OH-terminated amorphous SiO2 (4.1 OH nm⁻²), reaction toluidine → C7H8N* + H* (by N-H scission, opening one of the surface's Si-O bonds; toluidine = p-toluidine), in-plane cell area 1.45 nm²; rev-vdW-DF2//r²SCAN+rVV10 (remark: r2SCAN+rVV10 missed its lab check on barriers; one patch of a glass that a learned potential made; the slab has a lower form); activation barrier relative to the adsorbed state 1.41 eV; E_TS relative to the separated reactants 0.31 eV